| formula | space group | method | remark | surface energy [J/m2] |
|---|---|---|---|---|
| CdMg₄Te₅(112̄6) | No. 160 | DFT (r2SCAN) | perhaps lowered by a distortion | 0.52 |
| A15 AuTa₃(210) | - | DFT (r2SCAN) | - | 2.58 |